Simulation summary

We ran r2SCAN on the (110) surface of Cu8In [I4/mmm] (11.0 Å thick layer) and found that its work function is 4.43 eV.

When tin-site indium (In(Sn)) in ScAgSn [P6_3mc] (substitution level 1/12) is calculated with PET-OMAD-S (machine-learned potential), the substitution energy is 0.50 eV.

We ran PBEsol on a neutral aluminum-on-arsenic antisite defect (Al(As)) in In2Al2AsSb3 [P1] (32-atom simulation cell, with respect to the elemental phases) and found that its formation energy is 2.29 eV.

When the (110) surface of TiNb2Ru3 [P4/mmm] (8.6 Å thick layer) is calculated with HISS (remark: doubtful: it includes the strain energy of another functional's geometry), the surface energy is 2.61 J/m².

We ran r2SCAN on As substituting for N in MgNi2AuN [P4/mmm] (25% As) and found that its mean distance from the doped site to its 6 nearest neighbours is 2.458 Å and its change in volume per atom is 10.18 %.

When a neutral platinum-site vacancy (V(Pt)) in Fe2Pt [Pnma] (supercell of 24 atoms, under iron-rich conditions) is calculated with r2SCAN, the formation energy is 1.95 eV.

We ran vdW-DF3-opt1 on nitrogen-site boron (B(N)) (next to 4 Ti and 2 Zr) in ZrTi2MoN2 [P2/m] (substitution level 1/8) and found that its density of states within about 0.4 eV of the Fermi level is 0.642 states/eV per atom.

When neutral oxygen in an interstitial position (O(i)) in IrPd3 [I4/mmm] (32-atom simulation cell) is calculated with r2SCAN, the density of states within about 0.4 eV of the Fermi level is 1.284 states/eV per atom.

When hafnium triselenide (HfSe3) [P2_1/m] is calculated with LDA, the calculated gap between filled and empty levels is 0.199 eV.

When a neutral tellurium-site vacancy (V(Te)) (next to 3 Cd and 1 Zn) in Cd2HgZnTe4 [Pm] (32-atom simulation cell, with respect to the elemental phases) is calculated with r2SCAN, the formation energy is 2.68 eV.

We ran N12 on niobium-site molybdenum (Mo(Nb)) (site 3 of 3) in HfNb3CN2 [C2] (substitution level 1/15) and found that its density of states within about 0.4 eV of the Fermi level is 0.421 states/eV per atom.

When gold-site silver (Ag(Au)) in Ba2Au [P-3m1] (substitution level 1/9) is calculated with HSE06, the substitution energy is 1.16 eV.